We ran r2SCAN on LiSm2YTe5 (C2/m, No. 12) and found that its enthalpy of formation is -1.6 eV atom⁻¹. We ran HSEsol on Th3SbAs3 (P213) and found that its enthalpy of formation is -1.4 eV atom⁻¹. We ran r2SCAN on FeAl2Ge (Amm2, No. 38) and found that its enthalpy of formation is 0.0 eV atom⁻¹. We ran r2SCAN+rVV10 on RhIrS3 (P21/c, No. 14) and found that its enthalpy of formation is -0.6 eV atom⁻¹. We ran r2SCAN+rVV10 on Ge2S4F (C2, No. 5) and found that its enthalpy of formation is -0.7 eV atom⁻¹. When Cu3FeRh4O9 (P-6m2) is calculated with r2SCAN+U, the enthalpy of formation is -1.0 eV atom⁻¹. We ran HSE06 on KRuO3 (R-3) and found that its enthalpy of formation is -1.2 eV atom⁻¹. When SrRh2Se4 (R-3m, No. 166) is calculated with r2SCAN, the enthalpy of formation is -0.8 eV atom⁻¹. When Pb2TiO6 (C2/c, No. 15) is calculated with r2SCAN+rVV10, the enthalpy of formation is -1.8 eV atom⁻¹. We ran PBEsol on YNb3C3 (P1, No. 1) and found that its enthalpy of formation is -0.6 eV atom⁻¹. When Al3SbO6 (Cmc21) is calculated with r2SCAN+rVV10, the enthalpy of formation is -2.9 eV atom⁻¹. When Nb3In6Si (Cm, No. 8) is calculated with r2SCAN, the enthalpy of formation is -0.2 eV atom⁻¹. When Ru3Pd (Pmmn, No. 59) is calculated with r2SCAN, the enthalpy of formation is 0.1 eV atom⁻¹. When VMoI6 (P42/m) is calculated with r2SCAN+U+rVV10, the enthalpy of formation is -0.5 eV atom⁻¹. When CaSc3O5 (Cmcm, No. 63) is calculated with r2SCAN, the enthalpy of formation is -3.6 eV atom⁻¹. When NbFe4Si2 (P42/mnm, No. 136) is calculated with r2SCAN, the enthalpy of formation is -0.2 eV atom⁻¹.